| Crystal | System | Method | Remark | ΔE$_{ads}$ for the molecularly adsorbed state (negative = stable) [eV] |
|---|---|---|---|---|
| amorphous HfO2 with 6.7 OH per nm² | tetrakis(dimethylamido)hafnium adsorbed on a full inhibitor layer of phenylphosphonic acid (bound by PhPO3H2 + OH* → PC6H5O3* + H* + H2O; 3.3 per nm²), less one molecule per cell,, 1.19 nm² cell | r²SCAN+rVV10 | not checked against measurements; one patch of a glass that a learned potential made | -1.03 |
| clean (100) surface of TiN | bis(ethylcyclopentadienyl)ruthenium adsorbed on a full inhibitor layer of butanoic acid (bound by nPrCOOH → C4H7O2* + ½ H2; 5.6 per nm²), 1.78 nm² cell | optB88-vdW//r²SCAN+rVV10 | not checked against measurements | -0.80 |